Simulation summary

The C_{Si}–Va_{O} center in low quartz (SiO2) (charge +2, atom: O with 3 Si at 1.77 to 1.81 Å, 1.8 Å from the defect) was studied in DFT (r2SCAN), where its ground-state Bader charge of O equals -1.65 e and its Bader charge difference Δq of O (defective minus pristine crystal) equals -0.03 e.